{"compound": "ZrTaHf₆", "space_group": "Amm2", "method": "r²SCAN+SOC", "formation energy [eV per atom]": 0.10}
{"compound": "TaNbI6Br2", "space_group": "C2", "system": "+0.75% uniaxial strain along [010]", "method": "SG4", "remark": "doubtful", "hole mass (harmonic mean over directions) [m_e]": 0.809}